vdW-DF-cx run on MoRu (space group C2) finished: DOS within ~0.2 eV of E_F = 0.974 states/eV per atom
r²SCAN+rVV10 run on Ti3IrO (space group Cmcm), iridium-site lead, 1 out of 6 finished: DOS within ~0.4 eV of E_F = 0.681 states/eV per atom
HISS run on SrCaYO3 (space group C2/m) finished: DOS within ~0.4 eV of E_F = 0.167 states/eV per atom, Ca2YO3–Sr2YO3 mixing energy (P-3m1 endmembers as reference) = 25.37 meV atom⁻¹
r2SCAN run on Ba3MgAg3 (space group P-1), neutral barium-site vacancy (7-fold site), periodic cell with 28 atoms finished: average nearest-neighbor outward relaxation at the defect site = 0.098 Å, max. displacement of host atoms = 0.417 Å
TPSS run on (100)-oriented RbAu2AsS4 surface (space group I222), film thickness 9.3 Å finished: electron affinity = 4.05 eV
SevenNet-0 (machine-learned potential) run on CeRh2Ge2 (space group I4/mmm) finished: cell volume per atom = 18.3 A^3/atom
HSE06 run on (11-20)-oriented InAl4AsSb4 surface (space group R3m), film thickness 6.5 Å finished: E_vac − E_VBM = 5.34 eV
r2SCAN run on BaAgBi (space group P-6m2), neutral silver-site vacancy, 24 atoms per supercell, pure elements as reference finished: defect formation energy = 0.41 eV
rVV10 run on HfBr2I2 (space group P2/c), neutral bromine-site vacancy, 30 atoms per supercell, pure elements as reference (remark: doubtful: it relaxed to a cell whose proportions differ from the given one's by over 8%) finished: defect formation energy = 3.25 eV
r2SCAN run on Ba4N2F (space group R-3m), nitrogen-site carbon, 1 out of 8 finished: cell length a = 4.012 Å, c-axis lattice parameter = 43.29 Å, doped-site bond distance d_avg, averaged over the 6 nearest neighbours = 2.793 Å, ΔV_atom/V_atom = 1.726 %
r2SCAN run on (100)-oriented ordered Mg0.5Zn0.5O surface (space group P4/nmm), film thickness 9.0 Å finished: E_vac − E_VBM = 4.81 eV
MS0 run on Cr3Ni (space group Pm-3n) finished: DOS within ~0.4 eV of E_F = 1.358 states/eV per atom
r2SCAN run on Al2WO6 (space group P-31m), neutral aluminum-site vacancy, periodic cell with 27 atoms finished: average nearest-neighbor outward relaxation at the defect site = 0.156 Å, max. displacement of host atoms = 0.157 Å
N12-SX run on (001)-oriented Mg4VO5 surface (space group I4/m), film thickness 4.2 Å (remark: not the ground state) finished: net magnetic moment μ = 0.30 μB/atom
HSE06 run on Ru2ZnAl3 (space group P4/mmm) finished: DOS within ~0.4 eV of E_F = 0.199 states/eV per atom
vdW-DF-cx run on ScZrRuGa (space group P4mm) finished: DOS within ~0.2 eV of E_F = 0.366 states/eV per atom, average electron speed at the Fermi level = 3.179 10⁵ m/s